vanadium on W's site in free-standing monolayer 2H-WSe2 | rev-vdW-DF2 | lowest-energy charge state for a mid-gap Fermi level -1 e